{"formula": "Cs₃AgSi₄", "sg": "No. 59", "xc": "r2SCAN", "formation energy [eV per atom]": -0.1}
{"formula": "MgCu₂Al", "sg": "No. 225", "xc": "r2SCAN", "formation energy [eV per atom]": -0.2}
{"formula": "Ti₃ZnB₄", "sg": "No. 187", "xc": "r2SCAN", "formation energy [eV per atom]": -0.8}
{"formula": "RbKLa2Ti4O12", "sg": "Amm2", "xc": "r2SCAN", "formation energy [eV per atom]": -3.3}